V2Co3NiSi6 in R3m, neutral Si vacancy (site 3 of 6), 36-atom cell, from the pure elements | DFT-HSE06 (remark: doubtful: it includes the strain energy of another functional's geometry) | formation enthalpy: 3.6 eV
monoclinic zirconium niobium nitride (Zr3Nb2N5) in #12, neutral H_i, 30-atom host supercell, chemical potentials taken from the elemental phases | DFT-HSE06 (remark: doubtful: it includes the strain energy of another functional's geometry) | formation enthalpy: 1.3 eV
intermetallic PdCd, (110)-oriented film, thickness ≈ 11 Å, Hg substituted for the outermost Cd | DFT (LDA) | calculated energy band gap: 0.0 eV
CrIr3 in Pm-3m | r2SCAN+SOC | density of states within about 0.4 eV of the Fermi energy: 0.716 states/eV per atom | largest local magnetic moment (spin contribution): 2.465 μ_B | largest magnitude of the atomic orbital moment μL: 0.093 μ_B
monoclinic zirconium titanium telluride (ZrTiTe4) in #10, Sc_Ti, substitution level 1/4 | r2SCAN-L | density of states within about 0.4 eV of the Fermi energy: 0.302 states/eV per atom
ScNi2Ga in Fm-3m, Li substituting for Sc, 1 in 8 | DFT-r2SCAN | density of states within about 0.4 eV of the Fermi energy: 0.643 states/eV per atom
YAu2Ga2 in P4/nmm, (100) surface, 10.6 Å film | MS1 | work function: 4.4 eV
Nb4AlC3 in P63/mmc | AM05 | density of states within about 0.4 eV of the Fermi energy: 0.313 states/eV per atom
tetragonal zinc selenide in #136 | B1WC | calculated energy band gap: 2.4 eV [observed: ZnSe (F-43m): band gap 2.58 eV (298 K)]
Sc2RuBi in P4/mmm, (110) surface, 4.6 Å film | DFT-HSE06 (remark: doubtful: it includes the strain energy of another functional's geometry) | surface energy σ: 1.3 J m-2
T′-La2CuO4 in I4/mmm, As substituting for O (6-fold site), 1 in 20 | DFT-HSE06 | substitution energy E_sub: 3.9 eV
1T-HfTe2 in P-3m1, Ga substituting for Hf, 1 in 9 | rVV10 | density of states within about 0.4 eV of the Fermi energy: 0.322 states/eV per atom
monoclinic dithallium tritelluride(010) surface in #15, 6.5 Å thin film | DFT-r2SCAN | valence band maximum below the vacuum level: 4.7 eV
Ta2Nb2CN in P3m1 | DFT-PBEsol | bulk modulus B0: 261 GPa
tetragonal strontium silver telluride (SrAg2Te2) in #139 | DFT-HSE06 | calculated largest spacing between adjacent energy levels near the Fermi level: 1.258 eV | calculated HOMO-LUMO energy gap ΔEHL: 1.258 eV
gadolinium copper oxide (GdCuO2), (11-20)-oriented film, approximately 7 Å thick, indexed in the ordered unit cell, with La on the outermost Gd sites | HISS | E_vac − E_CBM: 0.9 eV
CoAg in P3m1, (11-20) surface, 8.1 Å film | HSE12 (remark: doubtful: the cells may be in different spin or electronic states, so their differences needn't come from the stated change) | density of states within about 0.2 eV of the Fermi energy: 0.251 states/eV per atom | DOS spin polarization near EF: -12.33 % | largest local magnetic moment (spin contribution): 2.085 μ_B
trigonal barium disilicide, Sc_Ba, 25% Sc doping | DFT (LDA) | density of states within about 0.4 eV of the Fermi energy: 0.336 states/eV per atom
monoclinic calcium vanadium oxide (Ca5VO6) in #12, S_O (site 1 of 2), substitution level 1/24 | PBEsol+DMFT (remark: not the ground state) | maximum long-time d-shell magnetic moment in the paramagnetic phase: 2.940 μ_B | largest instantaneous d-shell moment m_inst: 3.009 μ_B
rhombohedral intermetallic Ba2CuZn(11-20) surface in #160, 8.9 Å thin film | DFT-r2SCAN | work function: 2.5 eV
orthorhombic barium palladium chloride (BaPdCl4) in #60, (010) slab, 6.2 Å thin film | DFT-r2SCAN | calculated energy band gap: 1.7 eV
monoclinic barium zinc germanide (Ba3Zn4Ge2) in #12, neutral B_i, 27-atom simulation cell | SCAN+rVV10 | density of states within about 0.4 eV of the Fermi energy: 0.514 states/eV per atom
trigonal indium gallium phosphide (InGa2P3) in #156, Cd_Ga (site 3 of 4), substitution level 1/12 | DFT-r2SCAN (remark: doubtful) | substitution energy E_sub: 1.4 eV
tetragonal scandium gallium aluminum nitride (Sc3Ga3Al2N8) in #81 | evGW0@r2SCAN | calculated largest spacing between adjacent energy levels near the Fermi level: 4.224 eV | calculated HOMO-LUMO energy gap ΔEHL: 4.224 eV